DFT results

Calculations on a (111) film of Mo (about 10 Å thick) with DFT (PBE) yield a work function Φ of 3.99 eV.
Calculations on a CoGeNiSi(001) slab [P2_1/m, No. 11] (thickness t = 17.8 Å) with PW91 yield a work function Φ of 4.47 eV.
Calculations on a two-dimensional structure of IPTi [P3m1, No. 156] (thickness of 3 layers) with DFT (PBE) (remark: doubtful) yield a work function Φ of 3.69 eV.
Calculations on Se_{P} in a sheet of BrPZn2 (25% Se doping) with r2SCAN meta-GGA (remark: doubtful) yield a work function Φ of 2.57 eV.
With PW91, we obtain for an osmium diselenide(010) slab [Pnnm, No. 58] (thickness t = 8.9 Å) a work function Φ of 4.89 eV.
With DFT (PBE), we obtain for a (001) surface slab of GaPt (film thickness ~8 Å) a work function Φ of 4.65 eV.
With PW91, we obtain for the (11-20) surface of WP [P-6m2] (8.0 Å film) a work function Φ of 4.71 eV.
Calculations on a CoCu3(111) slab [Pm-3m, No. 221] (thickness t = 6.1 Å) with DFT (PBEsol) yield a work function Φ of 4.92 eV.
With DFT-LDA, we obtain for a beta-lithium aluminide(110) slab [Fd-3m, No. 227] (thickness t = 8.9 Å) a work function Φ of 4.23 eV.
Calculations on a N3Nb2V(100) slab [Pmn2_1, No. 31] (thickness t = 5.8 Å) with DFT (PBE) yield a work function Φ of 3.94 eV.
With PBE+D3, we obtain for the (100) surface of CuBiOTe [P4/nmm] (6.0 Å film) a work function Φ of 3.65 eV.
Calculations on a two-dimensional structure of Se4TaW [Cm, No. 8] (layer number N = 1) with PBE+D3(BJ) yield a work function Φ of 5.27 eV.
Calculations on a NbSi4Ti(110) slab [F222, No. 22] (thickness t = 4.1 Å) with r2SCAN meta-GGA yield a work function Φ of 4.12 eV.
As measured, the (111) surface of Al (Fm-3m) has a work function of 4.24 eV (fcc, single crystal, (111) face). Calculations on an aluminium(111) slab [Fm-3m, No. 225] (thickness t = 13.8 Å) with RPBE+D3 yield a work function Φ of 3.97 eV.
With WC, we obtain for a D022 Pd3V(100) slab [I4/mmm, No. 139] (thickness t = 7.6 Å) (remark: doubtful) a work function Φ of 4.64 eV.
Calculations on the (110) surface of RuIr [P4/mmm] (5.7 Å film) with DFT (PBE) yield a work function Φ of 5.24 eV.
Measurements on CrSi2 (P6222) find a work function of 3.78 eV. With DFT (PBE), we obtain for a chromium disilicide(0001) slab [P6_422, No. 181] (thickness t = 6.4 Å) (remark: doubtful) a work function Φ of 4.27 eV.
Calculations on a HfNZr(100) slab [Pmn2_1, No. 31] (thickness t = 8.2 Å) with DFT-LDA yield a work function Φ of 2.92 eV.
Experiment gives Ge (diamond, Fd-3m) a work function of 4.8 eV. With r²SCAN+SOC, we obtain for a germanium(0001) slab [P6_3/mmc, No. 194] (thickness t = 12.4 Å) a work function Φ of 4.13 eV.
Calculations on a CoHgO4Pd2(100) slab [C2/m, No. 12] (thickness t = 17.7 Å) with DFT (PBE) yield a work function Φ of 3.84 eV.
Calculations on a cobalt monoboride(001) slab [Pnma, No. 62] (thickness t = 5.9 Å) with DFT (PBE) yield a work function Φ of 5.07 eV.
With DFT (PBEsol), we obtain for an ordered Hf0.5Zr0.5N(001) slab [I4_1/amd, No. 141] (thickness t = 6.8 Å) a work function Φ of 2.36 eV.
With DFT (PBEsol), we obtain for a Si6Ta2W(001) slab [C222, No. 21] (thickness t = 13.1 Å) a work function Φ of 4.05 eV.
With DFT (PBEsol), we obtain for the (010) surface of ZrTiNiSi3 [Amm2] (5.6 Å film) a work function Φ of 4.39 eV.